α-Al2O3 [R-3c], La on Al's site next to a vacancy of O, charge +1, spin 1/2, about C1 symmetry, nucleus: O with 4 Al at 1.92 to 2.00 Å, 4.25 Å from the atom with the most spin by PBEsol on HSE06 geometries => ¹⁷O A_iso -18.4 MHz, anisotropic part b of the ¹⁷O hyperfine interaction (A∥ = a_iso + 2b) -2.79 MHz, ¹⁷O nuclear quadrupole coupling e²Qq/h 2.76 MHz, Voronoi atomic spin population ρ 0.024 electrons